DFT results

r2SCAN meta-GGA predicts that the ZnI3 (10-1) surface (C2) has a surface energy per unit area of 0.14 J m⁻².
DFT (PBEsol) predicts that the NiZnAl4 (11-26) surface (R-3m) (spin-paired calculation) (remark: perhaps lowered by a distortion) has a surface energy per unit area of 1.21 J m⁻².
r2SCAN meta-GGA predicts that the LiGaSi5As6 (10-10) surface (P31m) has a surface energy per unit area of 1.08 J m⁻².
r²SCAN+rVV10 predicts that the InGeTe2 (10-14) surface (R-3m) has a surface energy per unit area of 0.37 J m⁻².
r2SCAN meta-GGA predicts that the Sr2Rh (100) surface (I4/m) has a surface energy per unit area of 0.30 J m⁻².
r²SCAN+U predicts that the (221) surface of K3VO4 (P213) (remark: perhaps lowered by a distortion) has a surface energy per unit area of 0.38 J m⁻².
r2SCAN meta-GGA gives the (11-23) surface of Li2Ni3Co3TiO9 (P31m) (remark: may be polar) a surface energy per unit area of 1.26 J m⁻².
r2SCAN meta-GGA predicts that the Y2Zr3Rh2 (510) surface (C2/c) (remark: perhaps lowered by a distortion) has a surface energy per unit area of 1.45 J m⁻².